| Formula | Symmetry | System | Functional | Result |
|---|---|---|---|---|
| V3Pd5 | Cmmm, #65 | Nb replacing vanadium (next to 8 Pd and 4 V), 1 in 12 | LDA (VWN) | D(E) averaged from about 0.4 eV below to about 0.4 eV above E_F 1.124 states/eV per atom |
| Hf2MoIn | P4/mmm, #123 | (110) facet, 4.8 Å film | r2SCAN meta-GGA | average nearest-neighbor distance 2.780 Å; geometric slab thickness excluding atomic radii 2.763 Å; minimum nearest-neighbour distance 2.679 Å |